When CsTa8Si2Te8 in P422 is calculated with r2SCAN, the heat of formation is -0.68 eV atom⁻¹.